Simulation summary

gallium arsenide, vacancy–P defect pair (V_As–P_As), in the lowest-energy configuration along its migration path by DFT-r2SCAN (remark: this method missed its lab check) → relaxation volume (charge -1, Fermi level at the valence band top) -30.3 Å³, relaxation volume (charge -1, Fermi level at the conduction band bottom) -48.1 Å³
reaction dmpd* + O* → CH3C(CH)CHC(CH2)CH3* + OH* on Ru(10-15), dmpd: 2,4-dimethylpentadienyl by r2SCAN+rVV10//rev-vdW-DF2 (remark: the same calculation in rev-vdW-DF2 missed its lab check) → activation barrier from the separately adsorbed reactants 2.01 eV
clean p(2×2)-reconstructed Si(100) surface with buckled dimers, etch step (*Si)2(*SiF)SiF → (*Si)2SiF2 + *Si (F moving from its neighbour; once the site has reacted with 1 F2), in-plane supercell area: 1.18 nm2 by RPBE//r2SCAN+rVV10 (remark: r2SCAN+rVV10 missed its lab check on barriers) → activation barrier 1.82 eV, reverse barrier 0.28 eV
bare Mo(110), reaction MoO2Cl2 → MoOCl2* + O* at a full inhibitor layer of butanal (bound by butanal → C4H7O* + ½ H2; 5.9 per nm²), less one molecule per cell,, 1.54 nm² cell by optB88-vdW//r2SCAN+rVV10 (remark: not checked against measurements; the inhibitors move aside, over an unknown barrier) → reaction energy (from the separated reactants to the adsorbed products) -3.04 eV
AlSb (F-43m), coherent twin boundary on (111), a rotation twin, under 3% compressive strain along the plane's normal, counting the work against that constant stress by DFT-r2SCAN (remark: not checked against measurements) → fault energy 19.7 mJ/m²
gaseous TeMe(NH2) by PBE0-D3(BJ) → Te-C distance (centre to ligand) 2.129 Å, Te-N distance (centre to ligand) 2.029 Å, intrinsic atomic orbital charge on the central Te 0.44 e, Bader charge on the central Te 0.64 e
bare Cu(111), reaction Ru(tmm)(CO)3 → Ru(CO)3* + tmm* (Ru(tmm)(CO)3 = tricarbonyl(trimethylenemethane)ruthenium) at a full inhibitor layer of hexanethiol (bound by HexSH → C6H13S* + ½ H2; 6.1 per nm²), less one molecule per cell,, 1.48 nm² cell, gas at 10 Pa by transition-state theory on r2SCAN+rVV10 (remark: not checked against measurements; a surface atom is drawn up, over an unknown barrier; from a constrained structure, not a true saddle; with estimated vibrations) → log10 of the prefactor of the reaction from the adsorbed state in s⁻¹ (250 °C) 13.3, log10 of the rate constant of the reaction from the adsorbed state in s⁻¹ (250 °C) -24.2
an As dangling bond (backed by one As, one Ga and one In) with added OH near the interface of Al2O3 on As-terminated In0.5Ga0.5As(001), 0.9 Å into the In0.5Ga0.5As from interface 1, the upper As-terminated (001) face of In0.5Ga0.5As against Al2O3 by DFT-r2SCAN (remark: one site in one model; one charge is only metastable; a lower structure may be missing; the passivant doesn't stay bonded at the defect; the defect moves or rebonds away from this site; the same calculation in HSE06 missed its lab check) → transition level above valence band of In0.5Ga0.5As (-1/-2) 0.26 eV